ordered Sc0.2Al0.8N (Imm2, No. 44) by DFT-PBEsol -> arithmetic mean of the Voigt and Reuss shear moduli 88.78 GPa, VRH-averaged elastic modulus E 230.0 GPa, polycrystalline Poisson's ratio ν (Hill average) 0.295, polycrystalline P-wave velocity 9.602 km/s, aggregate shear-wave velocity VS 5.177 km/s
CuGaSiTe4 (I-4, No. 82), on the lattice of CuInSiTe4 by MACE-MPA-0 (machine-learned potential) -> arithmetic mean of the Voigt and Reuss shear moduli 15.65 GPa, VRH-averaged elastic modulus E 37.57 GPa, C11 33.98 GPa, C12 8.94 GPa, C13 16.46 GPa, C33 39.18 GPa
TaIrCuIn (F-43m, No. 216) by PET-OMat-S (machine-learned potential) -> arithmetic mean of the Voigt and Reuss shear moduli 33.44 GPa, VRH-averaged elastic modulus E 94.76 GPa, C11 196.9 GPa, C12 186.2 GPa, C44 87.44 GPa, polycrystalline Poisson's ratio ν (Hill average) 0.417
SnPtS4 (C2/m, No. 12) by rev-vdW-DF2 -> arithmetic mean of the Voigt and Reuss shear moduli 27.68 GPa, VRH-averaged elastic modulus E 68.71 GPa, polycrystalline Poisson's ratio ν (Hill average) 0.241, mh* (harmonic average over directions) 0.547 mₑ
HfFeNiSi2 (I-4m2) by PET-OMat-S (machine-learned potential) -> arithmetic mean of the Voigt and Reuss shear moduli 95.46 GPa, VRH-averaged elastic modulus E 244.9 GPa, C11 284.2 GPa, C12 139.5 GPa, C13 134.7 GPa, C33 306.3 GPa
In2Al5As4Bi3 (R3m, No. 160) by PET-OMat-S (machine-learned potential) -> arithmetic mean of the Voigt and Reuss shear moduli 20.50 GPa, VRH-averaged elastic modulus E 53.47 GPa, C11 71.98 GPa, C12 25.96 GPa, C13 33.48 GPa, C33 82.76 GPa
CrMoMn2Rh12 (I4/mmm, No. 139) by PET-OMat-S (machine-learned potential) -> arithmetic mean of the Voigt and Reuss shear moduli 131.0 GPa, VRH-averaged elastic modulus E 328.0 GPa, C11 330.8 GPa, C12 153.8 GPa, C13 167.7 GPa, C33 348.4 GPa
Hf4NbC3N2 (R-3m, No. 166) by SevenNet-0 (machine-learned potential) -> arithmetic mean of the Voigt and Reuss shear moduli 121.9 GPa, VRH-averaged elastic modulus E 318.5 GPa, C11 428.0 GPa, C12 187.0 GPa, C13 202.4 GPa, C33 420.7 GPa
Ti3NbRu2 (P4/mmm, No. 123), on the lattice of Ti3NbCo2 by PET-OMat-S (machine-learned potential) -> arithmetic mean of the Voigt and Reuss shear moduli 87.09 GPa, VRH-averaged elastic modulus E 231.1 GPa, C11 381.6 GPa, C12 177.0 GPa, C13 153.3 GPa, C33 293.1 GPa
TaCu3 (Pmmn, No. 59) by EAM (force field) (remark: doubtful: it relaxed to a cell whose proportions differ from the given one's by over 8%) -> arithmetic mean of the Voigt and Reuss shear moduli 58.50 GPa, VRH-averaged elastic modulus E 156.2 GPa, highest phonon frequency at q = 0 for the cell used in the calculation 271.8 cm⁻¹, polycrystalline Poisson's ratio ν (Hill average) 0.335, polycrystalline P-wave velocity 4.390 km/s, aggregate shear-wave velocity VS 2.187 km/s
Ir2Co8Ni (C2/m, No. 12) by PET-OMat-S (machine-learned potential) -> arithmetic mean of the Voigt and Reuss shear moduli 98.32 GPa, VRH-averaged elastic modulus E 246.4 GPa, polycrystalline Poisson's ratio ν (Hill average) 0.253, polycrystalline P-wave velocity 5.000 km/s, aggregate shear-wave velocity VS 2.875 km/s, Debye temperature derived from elastic moduli 419.8 K
BaMgAg2Ta2O8 (P-3) by DFT-PBEsol -> arithmetic mean of the Voigt and Reuss shear moduli 30.13 GPa, VRH-averaged elastic modulus E 81.43 GPa, C11 147.3 GPa, C12 94.13 GPa, C13 54.15 GPa